DFT results

We ran LAK on a (100)-oriented ordered Hf$_{0.5}$Zr$_{0.5}$Se$_2$ surface [I-4m2] (7.9 Å film) (remark: doubtful: it includes the strain energy of another functional's geometry) and found that its surface energy per unit area is 0.3 J/m2.

When a (100)-oriented ordered PtGe$_{0.5}$Si$_{0.5}$ surface [Pmma] (9.9 Å film) is calculated with PET-OMAD-S (machine-learned potential), the surface energy per unit area is 0.7 J/m2.